DFT results

Q: What does DFT-PBEsol give for La3Ti2N3O4 (I-4m2) (at 12 GPa)?
A: The volume per atom is 12.3 Å3/atom.